Computed values

DFT (PBEsol) run on AgAu₃Hg₄S₄ (silver gold mercury sulfide) (P1̄), +3% biaxial strain in the (100) plane finished: V/N = 24.3 Å³/atom
PET-OMat-S (machine-learned potential) run on Pd-In compound PdIn₃ (Pmmn) finished: V/N = 23.3 Å³/atom
r2SCAN+rVV10 run on Pd₃SSe₄W (P3m1) finished: V/N = 20.1 Å³/atom
rVV10 run on C₄Cl₃CoO₄Pb (R3) finished: V/N = 20.0 Å³/atom
DFT (PBEsol) run on Fe₂InO (iron indium oxide) (I4₁/amd) (remark: not the ground state) finished: V/N = 15.3 Å³/atom
DFT (PBEsol) run on Ca2LuPt7P3 (I-4m2) finished: V/N = 17.0 Å³/atom
MACE-MPA-0 (machine-learned potential) run on Nb₂Co₃NiSi₆ (niobium cobalt nickel silicide) (R3m) finished: V/N = 14.2 Å³/atom
r2SCAN+D3(BJ) run on Br₄KOOs (C2/m), -0.8% uniaxial strain along [001] finished: V/N = 25.1 Å³/atom